MgZnPb2P4O16 [C2/m, no. 12] by SevenNet-0 (machine-learned potential) → Hill shear modulus 36.61 GPa, Young's modulus E in the Hill approximation 90.94 GPa, Voigt-Reuss-Hill Poisson ratio ν_VRH 0.242, aggregate compressional wave velocity V_P 4.718 km/s, polycrystalline transverse sound velocity 2.752 km/s, elastic-constant Debye temperature T_D 390.0 K
Ca4SSe3 [R-3m, no. 166] by PBEsol → Hill shear modulus 36.23 GPa, Young's modulus E in the Hill approximation 88.89 GPa, C11 99.82 GPa, C12 27.72 GPa, C13 35.13 GPa
CdMg7S6Se2 [P3m1, no. 156] by SevenNet-l3i5 (machine-learned potential) → Hill shear modulus 17.50 GPa, Young's modulus E in the Hill approximation 47.20 GPa, C11 77.34 GPa, C12 43.39 GPa, C13 34.82 GPa, C33 86.73 GPa
GaO [P41212] by PBEsol → Hill shear modulus 32.93 GPa, Young's modulus E in the Hill approximation 88.54 GPa, C11 103.6 GPa, C12 83.60 GPa, C13 76.69 GPa
Ni8Ag [I4/mmm] by MACE-MPA-0 (machine-learned potential) → Hill shear modulus 77.54 GPa, Young's modulus E in the Hill approximation 203.7 GPa, C11 296.6 GPa, C12 96.76 GPa, C13 154.0 GPa, C33 238.2 GPa
Sc4CoCu3 [P4/mmm, no. 123] by MACE-MPA-0 (machine-learned potential) → Hill shear modulus 42.81 GPa, Young's modulus E in the Hill approximation 110.2 GPa, C11 144.0 GPa, C12 55.66 GPa, C13 59.68 GPa, C33 139.4 GPa
Ti3ZrRu4 [C2/m] by MACE-MPA-0 (machine-learned potential) → Hill shear modulus 84.72 GPa, Young's modulus E in the Hill approximation 223.2 GPa, Voigt-Reuss-Hill Poisson ratio ν_VRH 0.318, aggregate compressional wave velocity V_P 6.061 km/s, polycrystalline transverse sound velocity 3.134 km/s, elastic-constant Debye temperature T_D 420.0 K
B3AlSb4 [Amm2] by r2SCAN → Hill shear modulus 60.65 GPa, Young's modulus E in the Hill approximation 146.3 GPa, Voigt-Reuss-Hill Poisson ratio ν_VRH 0.206, H_V (empirical estimate) 9.159 GPa, aggregate compressional wave velocity V_P 5.511 km/s